Calculated properties

Calculations on LaN4Sr (C2) with r²SCAN yield a mean Bader basin volume (Sr) of 16.8 Å³, a mean Bader basin volume (La) of 19.8 Å³ and a mean Bader basin volume (N) of 13.3 Å³.

Calculations on KS3TlZr (P21/m) with r2SCAN+rVV10 yield an energy above hull of 0.0 meV/atom, a cohesive energy of 4.54 eV/atom, a density of 4.76 g/cm³ and a formation energy with spin-orbit coupling of -1.441 eV/atom.

With r²SCAN, we obtain for NP3V5 (P63/mcm) a resistivity times mean free path along worst axis of 25.2 ×10⁻¹⁶ Ω m².

Calculations on Y2HfSi2 (P4/mbm) with r²SCAN yield a reflectance (450 nm) of 44 %, a reflectance (550 nm) of 47 %, a reflectance (633 nm) of 43 % and a reflectance (650 nm) of 44 %.

With r²SCAN, we obtain for Ge2La3Pd4 (C2/m) a states at the Fermi level per eV per atom of its element (La 5d) of 0.59, a states at the Fermi level per eV per atom of its element (La 4f) of 0.10, a states at the Fermi level per eV per atom of its element (Pd 4d) of 0.29, a states at the Fermi level per eV per atom of its element (Ge 4s) of 0.040 and a states at the Fermi level per eV per atom of its element (Ge 4p) of 1.02.

With r²SCAN, we obtain for Y2AuGa (Amm2) a field gradient Vzz (Ga) of 4.84 ×10²¹ V/m², a field gradient's asymmetry (Ga) of 0.46, a quadrupole coupling size (Ga) of 20.0 MHz and a highest NQR line (Ga) of 10.3 MHz.

Calculations on Ca2Fe2NP2 (C2/m) with r²SCAN yield an elastic constant (C44) of 47.0 GPa, an elastic constant (C55) of 51.8 GPa, an elastic constant (C66) of 46.1 GPa, an elastic constant (C15) of -7.0 GPa, an elastic constant (C25) of 15.5 GPa and an elastic constant (C35) of -12.5 GPa.

With r2SCAN+U, we obtain for Ca2CrAsO6 (P21/m) an electrons per atom (filled shells, Cr 3d) of 4.1, a band centre from the valence band top (filled shells, Cr 3d) of -2.39 eV, an electrons per atom (filled shells, As 4s) of 0.6, a band centre from the valence band top (filled shells, As 4s) of -10.47 eV, an electrons per atom (filled shells, As 4p) of 1.2 and a band centre from the valence band top (filled shells, As 4p) of -6.63 eV.

With r2SCAN+rVV10, we obtain for I4RbTlZn (P21/m) an electrons per atom (filled shells, Rb 4p) of 6.0, a band centre from the valence band top (filled shells, Rb 4p) of -9.91 eV, an electrons per atom (filled shells, Tl 6s) of 2.0, a band centre from the valence band top (filled shells, Tl 6s) of -3.91 eV, an electrons per atom (filled shells, Tl 6p) of 0.9 and an electrons per atom (filled shells, Zn 3d) of 10.

With r²SCAN, we obtain for In6Sn4Sr (P-6m2) a width of hyperbolic range of 0.00 eV and a mean interband ε2 from 800 to 2500 nm of 74.

Calculations on CuGe4O12Tb2 (P-1) with r2SCAN+U yield an energy of formation of -2.4 eV per atom.

Calculations on F4SnZn (P-1) with r²SCAN yield a mean electron mass of 0.69 electron masses.

With r²SCAN, we obtain for GaLa2Zn (P4/mmm) a field gradient Vzz (La) of -2.54 ×10²¹ V/m², a field gradient's asymmetry (La) of 0.00, a quadrupole coupling size (La) of 12.6 MHz, a highest NQR line (La) of 2.71 MHz, a field gradient Vzz (Zn) of 1.18 ×10²¹ V/m² and a field gradient's asymmetry (Zn) of 0.00.

Calculations on BaLuAgTe3 (Cmcm) with r2SCAN+rVV10 yield a field gradient Vzz (Ag) of 1.53 ×10²¹ V/m², a field gradient's asymmetry (Ag) of 0.70, a field gradient Vzz (Ba) of -1.62 ×10²¹ V/m², a field gradient's asymmetry (Ba) of 0.11, a quadrupole coupling size (Ba) of 9.25 MHz and a highest NQR line (Ba) of 4.63 MHz.

Calculations on Mg2AsN3 (Cmc21) with GW (G0W0 from r2SCAN) yield a calculated band gap of 4.7 eV.

Calculations on Ba2FIO (Cmme) with r2SCAN+rVV10 yield a mean Bader charge (Ba) of 1.53 e, a mean Bader charge (O) of -1.41 e, a mean Bader charge (I) of -0.80 e and a mean Bader charge (F) of -0.86 e.